DFT results

formula	space group	case	theory	remark	result
GaY$_3$O$_6$	R3, #146	-	DFT (PBE)	-	frequency of the lowest Γ-point optical mode (negative values denote imaginary frequencies) 143.5 cm^-1
GaAlPSb	Pmm2	+6.75% shear strain between [010] and [001]	PBE0@PBE	doubtful: the step to a band edge, which was taken from another method's bands, may not hold here	calculated energy gap 1.35 eV
RbCsClI	P4mm, #99	-3.6% biaxial strain in the (001) plane	DFT (PBEsol)	-	strain along the (001) plane normal 4.626 %
NiPtCoFe	Pmmm, #47	+2% uniaxial strain along [010]	r2SCAN meta-GGA	-	D(E) averaged from about 0.2 eV below to about 0.2 eV above E$_F$ 0.483 states/eV per atom; average Fermi velocity 4.558 10⁵ m/s; spin polarisation in the vicinity of the Fermi level -38.98 %; maximum spin magnetic moment on a single atom 3.146 μ_B